Simulation summary

1. CsK2Ag3As2 in R-3m: r2SCAN+rVV10 E_form -0.45 eV atom⁻¹